First-principles data

CdBr2Cl3 (space group P1) (no spin) was studied in r2SCAN+rVV10, where its enthalpy of formation equals -0.71 eV per atom.
triclinic barium strontium molybdenum selenide BaSr₂MoSe₆ (space group P1̄, No. 2) was studied in DFT-r2SCAN, where its enthalpy of formation equals -1.62 eV per atom.